RPBE predicts that Ru_4 on NH-terminated TiN(111), NH filling every site of the next N layer (lowest form found, unreacted with the surface) (remark: the same calculation in r2SCAN+rVV10 missed its lab check; the intact adatom is only metastable; rests on an intact structure that is metastable against reacting with the surface; an idealized termination) has an Eb/n relative to isolated adatoms (positive = attractive) of 0.67 eV.

DFT-HSE06 gives interstitial Na in bixbyite In2O3 (Ia-3) (charge +1) a d(Na–O) for the 3 closest O atoms of 2.26 Å, a longitudinal force constant ΦL(Na–O) for the 3 O atoms nearest to Na of 1.9 eV/Å², a 4th to 6th shortest Na–O interatomic distance of 2.31 Å, a k_stretch(Na–O) for the 4th–6th nearest O of 1.3 eV/Å², a d(Na–In) for the 4 closest In atoms of 2.58 Å and a longitudinal force constant ΦL(Na–In) for the 4 In atoms nearest to Na of 4.6 eV/Å².

PBEsol on HSE06 geometries predicts that the model's 36 O atoms bonded to three Hf in the amorphous HfO2 in a stack of HfO2 on In3GaZn2O8 (both amorphous) (remark: atoms' shifts narrowly missed their lab check; one small model of the interface) has an average initial-state oxygen 1s core-level binding energy shift with respect to the mean line position within the amorphous HfO2 of 0.00 eV, a min ΔEB(O 1s, initial state) relative to the amorphous HfO2 interior mean of -0.84 eV and a max initial-state ΔEB(O 1s) relative to the average EB inside the amorphous HfO2 of 0.30 eV.

DFT-HSE06 predicts that Ce(Ga) in corundum-type Ga2O3 (remark: a further charge may be stable; not checked against measurements) has a minimum stable charge state of 0.00 e.

DFT-PBEsol predicts that polar orthorhombic (Pca21) ZrO2 with Sr on 3.12% of the cation sites and W on 3.12% of the cation sites (stress-free, one quasi-random Zr30SrWO64 cell, uniform polarization reversal with oxygen crossing the cation planes, through Pbcm) (remark: the same calculation in r2SCAN+rVV10 missed its lab check; real films switch at far lower fields) has a forward intrinsic coercive field (maximum-slope estimate from the switching path) of 14.8 MV/cm and a theoretical intrinsic coercivity from the steepest slope of the polarization-reversal path, backward of 16.1 MV/cm.

r2SCAN on HSE06 geometries predicts that Sn(Hf)-Lu(Hf) in baddeleyite-type HfO2 (charge +1, spin 1, about C1 symmetry, nucleus: Hf with 7 O at 2.01 to 2.34 Å, 3.77 Å from the atom with the most spin) (remark: the isotropic part lacks core polarization) has a Hf-177 isotropic HFCC of -11.3 MHz and a dipolar ¹⁷⁷Hf hyperfine coupling constant T (A∥ = a_iso + 2T) of 0.60 MHz.

harmonic transition-state theory on RPBE//rev-vdW-DF2 gives the decomposition of surface-bound SiH3N(CH3)2 to surface-bound SiH2N(CH3)2 and H on Si-terminated MnP-type RhSi(011) (b < a < c) bearing a Cl precoverage of 7.6 per nm² (1.58 nm² cell) (remark: the layer rearranges into a higher form than its reference, and a lower one may exist; may be too fast, as any rise to the separated fragments isn't counted) a log10 of the probability of reaction per impinging gas molecule at 300 °C, provided the layer does not block it of -18.3.

DFT-PBEsol predicts that Al,V co-doped antipolar orthorhombic Pbca HfO2 with 3.12% Al and 3.12% V on the cation sites (stress-free, one quasi-random Hf30AlVO64 cell) (remark: not checked against measurements) has a minimum pseudocubic lattice parameter of 4.973 Å, a pseudocubic lattice parameter bpc, with apc ≤ bpc ≤ cpc of 5.030 Å and a largest pseudocubic lattice parameter of 5.192 Å.

r2SCAN with semicore states gives a Ga atom (bonded to 4 O at 1.79 to 1.89 Å) in amorphous indium-gallium oxide (1:2 In:Ga) (defect-free, quenched sample 7) (remark: such values missed their lab check; a learned potential made the glass) a NQCC C_Q for Ga-71 of -16.4 MHz.

DFT-r2SCAN predicts that B bound to the Ti vacancy in Ti5Si3 (P6_3/mcm) (the lowest of the inequivalent Ti sites, B next to 1 Si and 8 Ti, one Si atom moved from its own site to a site of Ti) has a q_Bader(B) of -1.78 e and a QTAIM atomic basin volume of B of 15.8 Å^3.

HISS gives interstitial O near the interface of SiO2 on Si(111) (0.6 Å into the Si from interface 1, bonded to 2 Si at charge 0, bonded to 2 Si at charge -2) (remark: one site in one model; shallow levels aren't counted) a stable defect charge state q from VBM to CBM of Si of 0.00 e.

DFT-HSE06 predicts that P(Si)-Ge(Si) in β-Si3N4 (net spin 1 μB at charge -2 and 0 μB at charge -3) (remark: it has rearranged away from the named sites; one charge is never the lowest (negative U); the pair isn't bound at some charges; such barriers missed their lab check, and real ones can be far lower) has a classical thermal barrier for electron capture from the 1D configuration-coordinate model, starting charge state -2 of 0.01 eV, a Marcus barrier for electron capture in charge state -2 of 0.01 eV and a nonradiative hole capture barrier in the Marcus approximation, charge state -3 before capture of 2.09 eV.

DFT-r2SCAN gives Si diffusion along the Σ3 (112)[1-10] symmetric tilt grain boundary in bcc Mo (remark: this method missed its lab check) a Q ∥ [1-10] (incl. any defect formation) of 4.00 eV, a Q ∥ [11-1] (incl. any defect formation) of 3.91 eV, a minimum activation energy over directions, referenced to bulk diffusion of -0.33 eV and a Qgb − Qv + E_seg (minimum over directions, E_seg < 0 for segregation) of -0.52 eV.

ωB97M-V//r2SCAN+rVV10 predicts that the reaction O-H* + TaCl5 → O-TaCl4* + HCl (first ligand exchange) on amorphous Ta2O5 with an areal OH density of 4.7 groups/nm² (1.27 nm² cell) (remark: r2SCAN+rVV10 missed its lab check on barriers; one patch of a glass that a learned potential made; other bonds change too) has a ΔE‡_rev, largest rise from a minimum to a saddle of 0.10 eV.

r2SCAN+rVV10//rev-vdW-DF2 predicts that Si2Cl6 adsorbed on the N(CH3)2-precovered Si-terminated NbSi2(10-12) surface (3.3 N(CH3)2/nm²) (1.53 nm² cell) (remark: the same calculation in rev-vdW-DF2 missed its lab check on clean surfaces; an adsorbed state may be short-lived) has an E_ads (negative if bound) of -0.62 eV and a ΔΔE_ads vs. clean surface (positive = weaker binding) of -0.08 eV.

DFT-PBEsol predicts that Mn substituting for Al at the Σ5 (210)[001] symmetric tilt grain boundary in CsCl-type NiAl (2.73 solute atoms per nm²) has a magnetic moment of the Mn solute of 3.31 μB.

r2SCAN+rVV10 gives the band of the bend of OH bonded to two Al (mixed with the bend of OH bonded to two Al and Zn; the 4th highest in wavenumber of 4 such; one mode per cell) at the reacting site after the step O-SiMe3* + ZnEt2 → O-ZnEt* + SiMe3Et (earlier: SiMe3(NMe2) binds at O-H and loses NMe2 as HNMe2) on hydroxylated α-Al2O3(0001), with 15.3 bridging OH per nm² (1.4 nm² cell) (remark: not checked against measurements; the product may have lower forms; less sure, as it couples to atoms that were held) an out-of-plane IR intensity per cell of 0.4 km/mol.

LAK on r2SCAN geometries gives an H atom (neighbours Ga at 1.57 Å (which has 3 O); nearest O at 2.40 and 2.73 Å) at an O vacancy with one H 3.1 Å away (charge -1; as H on metal; the missing O was bonded to 3 Ga; the metals nearest to the vacant site are Ga at 1.6 Å, Ga at 2.3 Å, Ga at 2.6 Å, Ga at 3.0 Å and Zn at 3.2 Å) in amorphous In-Ga-Zn oxide (In:Ga:Zn = 1:4:1) (remark: such values missed their lab check, which had only other elements; a learned potential made the glass; it may ionize in a larger cell; metals trap two of the electrons, and in HSE06 such forms are almost never as stable as charge +1; includes a lasting rearrangement of the glass) a ²H quadrupolar coupling constant (C_Q) of 0.082 MHz and an asymmetry ηQ of the quadrupole coupling tensor of 0.18.

r2SCAN+rVV10 gives zinc blende Al0.75Sc0.25N with Ca on 8.33% of the cation sites and Ti on 8.33% of the cation sites (stress-free, one quasi-random Al28Sc12Ti4Ca4N48 cell) a mean atomic charge of Al from Bader analysis of 2.48 e, a mean atomic charge of Sc from Bader analysis of 1.85 e, a mean atomic charge of Ca from Bader analysis of 1.42 e, a mean atomic charge of Ti from Bader analysis of 2.01 e and a mean atomic charge of N from Bader analysis of -2.19 e.

DFT-r2SCAN predicts that Zr at the coincidence-lattice interface between Ru(0001) and Al-terminated α-Al2O3(0001) (most stable site, one solute atom per 0.76 nm², matched at 3:1 surface cells, rotated by 30°, Al2O3 strained by -1.6% and -1.6%) (remark: an idealized interface, with no sites tried inside the Al2O3; a lower structure may exist; a lower, rearranged form isn't counted) has a r_min(Zr–Ru) measured from the solute of 2.66 Å, an atoms-in-molecules (AIM) charge of the Zr solute atom of 1.61 e and a Voronoi atomic volume of segregated Zr of 14.5 Å^3.

rev-vdW-DF2 predicts that Al(Me-amd)(C2H5)2 adsorbed on Al/Cu-terminated θ-CuAl2(101) (Me-amd: N,N'-dimethylacetamidinate) has a smallest bond length between Al of the adsorbate and Cu of the surface of 2.53 Å, a smallest bond length between N of the adsorbate and Al of the surface of 1.92 Å, a d(Al–C) in the adsorbate of 2.00 Å, a longest intra-adsorbate C-C bond length of 1.54 Å, a r_max(C–N), adsorbate-internal bonds of 1.47 Å and a d(Al–N) in the adsorbate of 1.99 Å.

r2SCAN on HSE06 geometries predicts that Sc(Si)-Al(Si) in 4H-SiC (P6_3mc) (4H polytype, charge -1, spin 1/2, on the hexagonal site of Si and the quasi-cubic site of Si, about Cs symmetry, nucleus: C with 2 Si at 1.83 Å, 1 Al at 1.99 Å and 1 Sc at 2.14 Å, with the most spin) has a spin density integrated over the atom's Voronoi cell of 0.574 electrons.

LAK on r2SCAN geometries predicts that an O atom (bonded to 2 In and 2 Ga at 1.93 to 2.24 Å) in amorphous indium-gallium oxide (1:5 In:Ga) (defect-free, quenched sample 8) (remark: such values missed their lab check; a learned potential made the glass) has a C_Q (e²qQ/h) of ¹⁷O of -1.94 MHz.

r2SCAN+rVV10 gives a neutral S atom on N's site in clean (11-20)-oriented GaN surface (1.14 nm² cell) a mean S–host bond length with S in the top atomic layer of 2.32 Å, a ⟨d(S–host)⟩ for S in atomic layer 2 of 2.32 Å, a bond length averaged over all bonds from a third-atomic-layer S atom to the host lattice of 2.27 Å, a mean length of the S atom's bonds to the host in the fourth atomic layer of 2.27 Å and a d̄_S-host, fifth atomic layer of 2.26 Å.

DFT-r2SCAN predicts that an O atom (bonded to 3 In and 2 Zn; to 2 In and 1 Zn without the defect; 3.65 Å from the defect) at interstitial H (charge -1; as a hydroxyl; nearest metals In at 2.6 Å, In at 2.7 Å, In at 3.2 Å, In at 3.2 Å and In at 3.4 Å) in amorphous indium-zinc oxide (1:1 In:Zn) (remark: such values missed their lab check; a learned potential made the glass; it may ionize in a larger cell; metals trap two of the electrons, and in HSE06 such forms are almost never as stable as charge +1) has a C_Q (e²qQ/h) of ¹⁷O of 2.59 MHz and an asymmetry ηQ of the quadrupole coupling tensor of 0.40.

one-shot HSE06 on r2SCAN+rVV10 orbitals and geometries gives a freestanding (101)-oriented tetragonal ZrO2 (P42/nmc) thin film with a thickness of 6 cation layers (indexed on a 3.6 × 3.6 × 5.2 Å cell, bare, doped with 1 Ba for Zr and 1 O vacancy per 45 Å² cell, dopants in the second cation layer) (remark: not checked against measurements) a Ba solution energy with rock-salt BaO as the Ba source and monoclinic ZrO2 as the sink of -0.004 eV per Ba.

LAK on r2SCAN geometries predicts that an O atom (bonded to 1 Ga and 2 Zn at 1.80 to 1.98 Å) in amorphous Ga-Zn oxide (Ga:Zn = 1:5) (defect-free, quenched sample 6) (remark: such values missed their lab check; a learned potential made the glass) has a C_Q (e²qQ/h) of ¹⁷O of 4.01 MHz.

transition-state theory with Eckart tunneling on ωB97M-V//ωB97X-D3(BJ) predicts that the gas-phase reaction Ru(cyclo[CHCHCHCHN])(EtCp) + SiH(OSiH3)3 → RuH(cyclo[CHCHCHCHN]) + Si(OSiH3)3(cyclo[C(CH2CH3)CHCHCHCH]) (second reactant: a molecular model of a hydride; surface modeled: silica) (remark: not checked against measurements; in ωB97M-V at 300 °C it's limited by the products' separation, so only an upper bound) has a log10 k at 100 °C (high-pressure limit, k in cm³ molecule⁻¹ s⁻¹) of -55.3, a log10 k at 200 °C (high-pressure limit, k in cm³ molecule⁻¹ s⁻¹) of -45.4, a log10 k at 300 °C (high-pressure limit, k in cm³ molecule⁻¹ s⁻¹) of -39.0 and a log10 k at 400 °C (high-pressure limit, k in cm³ molecule⁻¹ s⁻¹) of -34.6.

r2SCAN + one-dimensional multiphonon theory with HSE06 coupling gives F(i)-Hf(Si) in alpha-quartz SiO2 (P3_221) (net spin 1 μB at charge 0 and 0 μB at charge -1, in a metastable form at charge -1) (remark: from an extrapolated curve; other routes probably dominate; near or past the s-wave limit, so it only shows fast capture; such values missed their lab check badly, and real capture can be far faster) a hole trapping cross-section at room temperature, direct multiphonon mechanism, trap charge -1 before capture of 1.2e-12 cm².

DFT-HSE06 predicts that an O vacancy with added N near the interface of amorphous ZrO2 on amorphous SiO2 (0.3 Å into the amorphous ZrO2 from interface 1) (remark: one site in one model; the defect moves or rebonds away from this site; this method missed its lab check) has a Fermi-contact term A_iso for N-14, atom of highest spin density, q = +2 of 33.6 MHz.

r2SCAN+rVV10 predicts that the reaction AsH3(g) + Cl* → AsH2* + HCl(g) (exchange with a surface group; the molecule's H atom bonds to the surface group's Cl atom, and the rest of the molecule stays on the surface) at a surface Ga atom on GaAs (110) surface, otherwise clean (a neighbouring As bears H, 1.35 nm² cell) has a R(H-Cl) in the transition-state geometry, new bond of 1.42 Å, a transition-state interatomic distance of the As–H bond broken in the reaction of 2.10 Å, a transition-state interatomic distance of the Ga–Cl bond broken in the reaction of 2.76 Å and a lower bound on the size of the imaginary frequency along the reaction coordinate at the TS of 71 cm^-1.

r2SCAN+rVV10 gives the P21/c monoclinic phase of Hf0.5Zr0.5O2 with Zn dopants at 3.12% of cation sites and charge-neutralizing O vacancies at 1.56% of sites (clamped to the polar phase's (111) plane at 0% biaxial strain, in its own lowest orientation, one quasi-random Zr16Hf15ZnO63 cell) (remark: the monoclinic phase is strongly distorted) a mean interatomic distance from Zn to its bonded neighbors of 2.085 Å.